First-principles data

r2SCAN gives Cs4Ca4AsPSb2 in Ama2 an energy relative to the I4mm ordering of -4.264 meV/atom.
LDA gives NbMoCo in Cm (Cm order) (remark: doubtful: it includes the strain energy of another functional's geometry) an energy relative to the I4mm ordering of 91.36 meV/atom.
AM05 predicts that ordered Hf$_{0.5}$Zr$_{0.5}$TiAs in Cmmm, orthorhombic (remark: doubtful: it includes the strain energy of another functional's geometry) has an energy relative to the I4mm ordering of -0.505 meV/atom.